Calculated properties

alpha-VNaO₂ | r²SCAN+U (remark: the magnetic order is undecided) | magnetic moment: 0.00 μ_B/atom
Pb₅Ni₆Sc₃ [Immm] | r2SCAN | mean atomic volume: 18.1 Å³ per atom
CsPr(CO3)2 [C2/c] | r²SCAN+rVV10 | heat of formation: -2.32 eV/atom
In₅Bi₃Se₁₂ [Ia3̄d] | r²SCAN+rVV10 | mass density: 6.39 g cm⁻³ | decomposition energy (negative if stable): 87 meV per atom | cohesive energy: 3.16 eV/atom
layered perovskite SRO214 [I4/mmm] | r2SCAN | calculated E_g: 0.00 eV
Sn₂₃PtRh₃₆ [R3], (0001) surface | r2SCAN | E_surf: 1.23 J m-2
Zr₄Si₃Sb₅ [P4̄2m] | r2SCAN | shear modulus of elasticity: 79 GPa | elastic modulus: 190 GPa
Ga₂NiGd [Cmmm], (131) surface | r2SCAN (remark: on (131), next to Gd and Ni) | NH₃ dissociated-state energy with the fragments next to each other (r2SCAN meta-GGA): -1.37 eV
Sr3Cu2O5 [Immm] | r2SCAN | bulk modulus: 113 GPa
AgCs₃Te₂ [R3̄c] | HSE06 | calculated smallest direct band-gap energy E_g,dir: 2.71 eV
ULu₂O₆ [Immm] | an optimally tuned hybrid (PBE-based) | SR exact-exchange weight from optimal tuning: 21.6 % | Wannier function spread (tuning orbital): 1.20 Å²
orthorhombic calcium titanium trioxide, Hᵢ | a hydrogen-like model (on r²SCAN's band mass) (remark: a hydrogen-like estimate) | E_C − E_D (DD-RSH-CAM): 0.00 eV | min(E_T − E_V, E_C − E_T) for the deepest defect level in DD-RSH-CAM: 0.00 eV